We ran r2SCAN on RuScZr in C2/m, #12 and found that its density of electronic states at εF is 1.04 per eV per atom. When Cu2La3Rh7 in R-3m, #166 is calculated with r2SCAN, the density of electronic states at εF is 0.64 per eV per atom. We ran r2SCAN+rVV10 on Ba8GaN2 in C2/m, #12 and found that its density of electronic states at εF is 0.37 per eV per atom. When Au4In2Sr3 in C2/m, #12 is calculated with r2SCAN, the density of electronic states at εF is 0.58 per eV per atom. When CuRhTa in Ama2, #40 is calculated with r2SCAN, the density of electronic states at εF is 0.41 per eV per atom. When Ba4IrSn in C2/c, #15 is calculated with r2SCAN, the density of electronic states at εF is 0.40 per eV per atom. We ran r2SCAN on CoHfMgNi in F-43m, #216 and found that its density of electronic states at εF is 0.40 per eV per atom. When GeN2Ti3 in P63/mmc, #194 is calculated with r2SCAN, the density of electronic states at εF is 0.42 per eV per atom. When Cu3Sc2Y in P4/mmm, #123 is calculated with r2SCAN, the density of electronic states at εF is 0.60 per eV per atom. We ran r2SCAN on C4La2Ni in Ibam, #72 and found that its density of electronic states at εF is 0.26 per eV per atom. When MgPt5P in P4/mmm is calculated with r2SCAN, the density of electronic states at εF is 0.39 per eV per atom. We ran r2SCAN on A15 wolfram and found that its density of electronic states at εF is 0.30 per eV per atom. When AgLaZr2 in P4mm, #99 is calculated with r2SCAN, the density of electronic states at εF is 0.83 per eV per atom. We ran r2SCAN on Hf4VZn3 in P4/mmm, #123 and found that its density of electronic states at εF is 0.30 per eV per atom. We ran r2SCAN on Mn2Co in I4/mmm and found that its density of electronic states at εF is 0.15 per eV per atom. We ran r2SCAN on MgPd2Zn in P4/mmm, #123 and found that its density of electronic states at εF is 0.23 per eV per atom. When δ-Cu7In3 is calculated with r2SCAN, the density of electronic states at εF is 0.23 per eV per atom. When BNbNi in C2/m, #12 is calculated with r2SCAN, the density of electronic states at εF is 0.40 per eV per atom. When Ce2Co5Fe12 in R-3m, #166 is calculated with r2SCAN, the density of electronic states at εF is 0.98 per eV per atom. When As3PZr4 in P-3m1, #164 is calculated with r2SCAN, the density of electronic states at εF is 0.30 per eV per atom. When Al2CaSb4Sr2 in C2/m, #12 is calculated with r2SCAN+rVV10, the density of electronic states at εF is 0.025 per eV per atom. We ran r2SCAN on Ru5SnTi4 in P4/mmm, #123 and found that its density of electronic states at εF is 0.15 per eV per atom. We ran r2SCAN on PdSn5As4 in I4/mmm and found that its density of electronic states at εF is 0.42 per eV per atom. We ran r2SCAN+rVV10 on Sr2InSnSe5 in Cmc21 and found that its density of electronic states at εF is 0.43 per eV per atom. When Sr2AuSi2 in C2/m is calculated with r2SCAN, the density of electronic states at εF is 0.42 per eV per atom. We ran r2SCAN on La2Ru3 in Cmce, #64 and found that its density of electronic states at εF is 0.47 per eV per atom. When As4NiPd3Ti3 in Pm, #6 is calculated with r2SCAN, the density of electronic states at εF is 0.18 per eV per atom. We ran r2SCAN on Ni2PrSb2 in I4/mmm, #139 and found that its density of electronic states at εF is 0.36 per eV per atom. We ran r2SCAN on Al3Pd2Rh in P4/mmm, #123 and found that its density of electronic states at εF is 0.30 per eV per atom. When AlCo2Zr6 in Immm, #71 is calculated with r2SCAN, the density of electronic states at εF is 0.87 per eV per atom. When La2Pt4GaGe3 in P-4m2 is calculated with r2SCAN, the density of electronic states at εF is 0.50 per eV per atom. We ran r2SCAN on Mg3PdSc4 in P4/mmm, #123 and found that its density of electronic states at εF is 0.69 per eV per atom.